Computed values

DD-r2SCANH predicts that moganite (SiO₂) (uniaxial strain ε = +3% along [100]) has a calculated E_gap of 10.27 eV. As measured, unstrained SiO2 (quartz, P3121) has a band gap of 9.0 eV (approximate).